Calculated properties

ordered HfSn$_{0.5}$Ge$_{0.5}$O$_4$ (space group Cmmm), -1.5% isotropic strain within the (010) plane / r2SCAN meta-GGA / largest Hf–ligand distance in the first coordination shell: 2.088 Å
Hf$_2$TiVO$_8$ (space group Pm), +1.5% isotropic strain within the (010) plane / DFT (PBEsol) / largest Hf–ligand distance in the first coordination shell: 2.177 Å / strain perpendicular to the (010) plane: -1.177 %
ordered Hf$_{0.25}$Zr$_{0.25}$Ti$_{0.5}$Si (space group Pmmm) / r2SCAN meta-GGA / largest Hf–ligand distance in the first coordination shell: 2.931 Å
Hf$_4$SO$_7$ (space group P1) / DFT-LDA / largest Hf–ligand distance in the first coordination shell: 2.418 Å